* tetragonal MnFePt6 (P4/mmm), +0.5% [110] uniaxial strain: DFT (PBEsol) DOS near EF (about ±0.2 eV) 0.824 states/eV per atom, near-EF spin polarization -6.27 %, maximum site-projected spin moment 3.719 μ_B, elastic strain energy 0.305 meV/atom, uniaxial stress (+ tensile, − compressive) 1.438 GPa
* tetragonal Fe3Co3Ni4 (P4mm): DFT (PBE) DOS near EF (about ±0.2 eV) 0.820 states/eV per atom, near-EF spin polarization -58.77 %, maximum site-projected spin moment 2.650 μ_B
* PbTi2HfO6 (R32): DFT (r2SCAN) DOS near EF (about ±0.2 eV) 0.309 states/eV per atom, near-EF spin polarization 90.39 %, maximum site-projected spin moment 0.600 μ_B
* HfCo2 (Fd-3m), -1.5% biaxial strain in the (001) plane: DFT (PBEsol) DOS near EF (about ±0.2 eV) 1.323 states/eV per atom, near-EF spin polarization -0.02 %, maximum site-projected spin moment 0.237 μ_B, elastic strain energy 6.705 meV/atom, mean biaxial stress (tension positive) -5.316 GPa
* tetragonal CoNi2Sn6 (I4/mmm), -0.8% biaxial strain parallel to (001): DFT (PBEsol) DOS near EF (about ±0.2 eV) 0.393 states/eV per atom, elastic strain energy 1.583 meV/atom, mean biaxial stress (tension positive) -1.454 GPa
* orthorhombic MgCd2ZnTe4 (Pmmm), 3 GPa: PBEsol+D3(BJ)+U DOS near EF (about ±0.2 eV) 0.359 states/eV per atom
* trigonal TiMo3Al2C2 (P3m1), -1% [0001] uniaxial strain: DFT-LDA (remark: doubtful: the k-mesh, or the interpolation on it, may be too coarse) DOS near EF (about ±0.2 eV) 0.361 states/eV per atom
* orthorhombic SnSi3C2Ge2 (Pmm2), +1.6% biaxial strain parallel to (001): DFT (r2SCAN) DOS near EF (about ±0.2 eV) 0.212 states/eV per atom, mean biaxial stress (tension positive) 0.374 GPa
* tetragonal Pb2CdSn2Te5 (P4mm): DFT (r2SCAN) (remark: doubtful) DOS near EF (about ±0.2 eV) 0.259 states/eV per atom
* monoclinic PtNi3GeSi3 (Pm), 2 GPa: DFT (PBEsol) DOS near EF (about ±0.2 eV) 0.295 states/eV per atom
* TiCoIrAl (P4mm): LAK DOS near EF (about ±0.2 eV) 0.315 states/eV per atom, ⟨vF⟩ 3.952 10⁵ m/s, near-EF spin polarization 86.83 %, maximum site-projected spin moment 1.439 μ_B
* AgPt3Au2 (C2), +0.8% biaxial strain in the (001) plane: DFT (PBEsol) DOS near EF (about ±0.2 eV) 0.747 states/eV per atom, elastic strain energy 1.618 meV/atom, mean biaxial stress (tension positive) 2.156 GPa